DFT results

crystal  case  functional  remark  result
hydroxylated m-HfO2(001) at a bridging OH coverage of 7.6 nm⁻²  surface Hf atom (bonded to 6 O, and to P of the adsorbate; 1.1 Å below the adsorbate-free surface's top heavy atom) beside intact adsorbed PH3, adsorbate coverage of 0.95 per nm²  r2SCAN ΔSCF on r2SCAN+rVV10 geometries  its lab check passed, but had no case like this; its calibration, in a metal, may not carry over; less sure for a transition metal in a compound  BE(Hf 4f7/2) relative to E_vac of the surface prior to adsorption (single-line experimental calibration) 21.36 eV
a-InGaZnO4 model prepared by cooling at 3 K/ps  O atom (neighbours Ga at 1.86 Å (which has 4 O), Ga at 1.89 Å (4 O), In at 2.17 Å (4 O); 2.4 Å from the defect) at an O vacancy (charge 0; the missing O was bonded to 2 In and 1 Ga; nearest metals In at 1.4 Å, In at 2.3 Å, Ga at 2.4 Å, In at 3.1 Å and Zn at 3.2 Å)  r²SCAN  not checked against measurements; a learned potential made the glass; with the core hole its sign may differ  O 1s binding energy shift in the initial-state approximation, relative to the O mean in the pristine film 0.44 eV; change in the atom's initial-state O 1s binding energy on introducing the defect 0.38 eV